Task: estimate the r2SCAN on r2SCAN+rVV10 geometries result for chlorinated α-Al2O3(0001), with 5.1 terminal Cl and 5.1 bridging OH per nm².
Answer: ε∞,⊥ (thin-slab center, field along the surface normal) 3.1

Q: What does rev-vdW-DF2 give for PO* + * → O* + P* on Al/Sc-terminated Al₃Sc(111), with * a surface site (remark: the saddle has no imaginary mode on a rigid slab)?
A: The O-P bond length in the transition state (breaking bond) is 1.96 angstrom, the net charge on the adsorbate at the saddle point (Bader partitioning) is -2.25 e and the zero-point energy correction to the forward activation energy is -0.03 eV.